First-principles data

reaction Ru(acac)2(CO)2* → Ru(acac)(CO)2* + acac* on Ru(0001) precovered with 1.3 acac per nm², 1.59 nm² cell, acac: acetylacetonate by r²SCAN+rVV10//rev-vdW-DF2 (remark: the same calculation in rev-vdW-DF2 missed its lab check on clean surfaces' barriers; the barrier may be too high, as the path starts above the reactants' lowest state; any barrier to entering the layer is left out; the saddle is mainly another motion than the bond's breaking) -> transition-state energy relative to the gas-phase reactant -2.45 eV
Ni(PF₃)₄* dissociation to Ni(PF₃)₃* and PF₃* on Al–Ni-terminated NiAl(110) with an adlayer of 12.2 Al atoms nm⁻², 1.64 nm² surface supercell by RPBE//rev-vdW-DF2 -> transition-state energy relative to the gas-phase reactant 1.81 eV, TS energy shift, covered minus clean surface, gas-referenced 0.15 eV
HCOOH* dissociation to COOH* and H* on the Mo(110) surface at a Cp precoverage of 2.3 nm⁻², 1.75 nm² surface supercell by optB88-vdW//rev-vdW-DF2 (remark: the same calculation in rev-vdW-DF2 missed its lab check on clean surfaces' barriers; any barrier to entering the layer is left out) -> transition-state energy relative to the gas-phase reactant -1.30 eV
*SiCl₂F₂ → *SiClF₂ + *Cl on C54-TiSi₂(111) (Si-terminated) by RPBE//rev-vdW-DF2 -> transition-state energy relative to the gas-phase reactant 1.04 eV
bond cleavage in Al(CH₃)₃* yielding Al(CH₃)₂* and CH₃* on the Al-terminated θ-CuAl₂(001) facet with a pre-existing Cl adlayer of 8.2 atoms per nm², 1.46 nm² surface supercell by r²SCAN+rVV10//rev-vdW-DF2 (remark: the same calculation in rev-vdW-DF2 missed its lab check on clean surfaces' barriers; the surface itself rearranges; the layer rearranges into a higher form than its reference, and a lower one may exist; any barrier to entering the layer is left out) -> transition-state energy relative to the gas-phase reactant 0.09 eV
the reaction IrCp(CO)2* → Ir(cyclo[CCHCHCHCH])(CO)2* + H* on Ir(211) by r²SCAN+rVV10//rev-vdW-DF2 (remark: the same calculation in rev-vdW-DF2 missed its lab check; it probably has a faster way to split) -> transition-state energy relative to the gas-phase reactant -4.82 eV
the reaction CH3CH2CH3* → CH3CH2CH2* + H* on Al-terminated γ-TiAl(110) by RPBE//rev-vdW-DF2 -> transition-state energy relative to the gas-phase reactant 1.85 eV
reaction RhCp(CO)2* → Rh(cyclo[CCHCHCHCH])(CO)2* + H* on Rh(211) by rev-vdW-DF2 (remark: this method missed its lab check; the barrier may be too low, as DFT didn't follow the whole path; it probably has a faster way to split) -> transition-state energy relative to the gas-phase reactant -4.29 eV
H loss from SiH₃N(CH₃)₂* to give SiH₂N(CH₃)₂* and H* on the Si-terminated (112) facet of tetragonal-phase MoSi₂ already carrying 12.1 O adatoms per nm², 1.24 nm² surface supercell by rev-vdW-DF2 (remark: this method missed its lab check on clean surfaces' barriers; the layer has a lower arrangement that the search missed; the surface itself rearranges; may include a further rebuilding of the surface; any barrier to entering the layer is left out) -> transition-state energy relative to the gas-phase reactant -0.06 eV
the reaction Ru(tmm)(CO)3* → Ru(CO)3* + tmm* on Ru/Si-terminated CsCl-type RuSi(110), tmm: trimethylenemethane by RPBE//rev-vdW-DF2 (remark: the saddle is mainly another motion than the bond's breaking) -> transition-state energy relative to the gas-phase reactant 2.67 eV
Cl scission step SiCl₃OC(CH₃)(CHC(CH₃)(O))* → SiCl₂OC(CH₃)(CHC(CH₃)(O))* + Cl* on the Si termination of CoSi₂(111) by r²SCAN+rVV10//rev-vdW-DF2 (remark: the same calculation in rev-vdW-DF2 missed its lab check) -> transition-state energy relative to the gas-phase reactant -0.40 eV
reaction AlH3(N(CH3)3)* → AlH2(N(CH3)3)* + H* on Al-terminated RuAl(100) precovered with 22.3 Ru per nm², 1.07 nm² surface supercell by RPBE//rev-vdW-DF2 (remark: the layer is metastable) -> transition-state energy relative to the gas-phase reactant -4.32 eV, TS energy shift, covered minus clean surface, gas-referenced -3.88 eV